Simulation summary

## the reaction N2H4* → NH2NH* + H* on Ir(211) precovered with 1.6 acac per nm², 1.82 nm² cell, acac: acetylacetonate
r2SCAN+rVV10//rev-vdW-DF2 results
remark: not checked against measurements; the layer rearranges into a higher form than its reference, and a lower one may exist; the layer has a lower arrangement that the search missed; the search may have missed a lower arrangement of the layer
reaction energy E_rxn, non-interacting separate adsorbates: -0.36 eV